| Crystal | Case | Method | Remark | Result |
|---|---|---|---|---|
| OH-terminated amorphous SiO$_{2}$ (4.1 OH nm⁻²) | reaction O-H* + HfI4 → O-HfI3* + HI at a full inhibitor layer of bis(dimethylamino)dimethylsilane (bound by SiMe2(NMe2)2 + H* → SiC4H12N* + C2H7N; 2.1 per nm²), less one molecule per cell,, 1.45 nm² slab cell, gas phase at 10 Pa | transition-state theory on r²SCAN+rVV10 | not checked against measurements; an unconfirmed saddle; one patch of a glass that a learned potential made; the reference layer relaxed to a lower form; the slab has a lower form; with estimated vibrations | Arrhenius activation energy E$_{a}$ with the adsorbed state as initial state, T = 250 °C 0.60 eV; log10 of the forward prefactor in s⁻¹ at 250 °C, with the adsorbed state as the initial state 13.1; log10 k$_{fwd}$ (k$_{fwd}$ in s⁻¹, adsorbed reactant) at 250 °C 7.3; decadic logarithm of the reverse reaction rate constant, k in s⁻¹, at 250 °C 10.2; log10 of the reactive sticking coefficient at 250 °C -2.8 |
| a-Si$_{3}$N$_{4}$ with 4.3 NH$_{2}$/nm² and 4.3 NH/nm² | reaction N-H* + MoO2Cl2 → N-MoO2Cl* + HCl at a full inhibitor layer of benzenethiol (bound by PhSH + NH2* → C6H5S* + NH3; 3.4 per nm²), 1.16 nm² slab cell, gas phase at 10 Pa | transition-state theory on rev-vdW-DF2//r²SCAN+rVV10 | not checked against measurements; its edge-sharing tetrahedra may be unusually reactive; one patch of a glass that a learned potential made; the slab has a lower form; with estimated vibrations | Arrhenius activation energy E$_{a}$ with the adsorbed state as initial state, T = 400 °C 1.34 eV; log10 k$_{fwd}$ (k$_{fwd}$ in s⁻¹, adsorbed reactant) at 400 °C 3.2; decadic logarithm of the reverse reaction rate constant, k in s⁻¹, at 400 °C 9.7; log10 of the reactive sticking coefficient at 400 °C -11.4 |